Calculations on Mn replacing Ti (Mn_Ti) in rutile titanium(IV) oxide (net spin moment: 3 μB for charge 0, 4 μB for charge -1) with HSE06 hybrid DFT (remark: depends on the cell's size) yield a transition level above valence band (0/-1) of 1.59 eV and a transition level below conduction band (0/-1) of 1.83 eV.

Calculations on Ga on P's site in zinc-blende GaP in F-43m (in its lowest form at each charge) with r2SCAN meta-GGA (remark: not checked against measurements) yield a transition level above valence band (-1/-2) of 0.95 eV, a pressure coefficient of the transition level's height above the valence band (-1/-2) of 5 meV/GPa and a pressure coefficient of the transition level's depth below the conduction band (-1/-2) of -24 meV/GPa.

Measurements on InSb (F-43m) find a defect level above the valence band of 0.066 eV (for Au, acceptor, second level, photoconductivity). Calculations on Au on In's site in zinc-blende InSb in F-43m with r2SCAN+rVV10 with HSE06 band edges (remark: an unsure finite-size correction; spin-orbit coupling matters here, and is left out; less sure for a partly filled d or f shell; a charge may not be stable; this method missed its lab check) yield a transition level above valence band (-1/-2) of 0.36 eV and a transition level below conduction band (-1/-2) of 0.00 eV.

With DD-RSH-CAM, we obtain for Ru replacing Al (Ru_Al) in InAlP₂ in P-4m2 (remark: less sure for a partly filled d or f shell; a charge may not be stable) a transition level above valence band (-1/-2) of 2.11 eV and a transition level below conduction band (-1/-2) of 0.27 eV.

Calculations on the S–Zr complex (S_N–Zr_Al) in wurtzite aluminium nitride in P6₃mc (ground-state configuration in each charge state) with HSE06 hybrid DFT (remark: not checked against measurements) yield a transition level above valence band (0/-1) of 5.54 eV, a pressure coefficient of the transition level's height above the valence band (0/-1) of 5 meV/GPa and a pressure coefficient of the transition level's depth below the conduction band (0/-1) of 39 meV/GPa.

Calculations on Re replacing W (Re_W) in 2H-tungsten(IV) selenide (net spin moment: 1 μB for charge 0, 0 μB for charge -1) with HSE06 hybrid DFT (remark: probably too deep) yield a transition level above valence band (0/-1) of 1.39 eV and a transition level below conduction band (0/-1) of 0.04 eV.

Calculations on a Si interstitial defect (Siᵢ) in α-quartz germanium(IV) oxide with G0W0 from r2SCAN + r2SCAN relaxation energies (remark: a lower state may be missing; an unsure finite-size correction; the host's gap may be too narrow; the carriers probably lie mostly on the host's atoms; the guest may have taken a host atom's site; not converged with the cell's size; not checked against measurements) yield a transition level above valence band (+4/+3) of 1.54 eV.

Calculations on a Si interstitial defect (Siᵢ) in Zn₄SeS₃ in P-43m (ordered phase of the alloy) with DD-RSH-CAM (remark: a lower state may be missing; a charge may not be stable; the guest may have taken a host atom's site; this method missed its lab check) yield a transition level above valence band (-1/-2) of 3.29 eV and a transition level below conduction band (-1/-2) of 0.42 eV.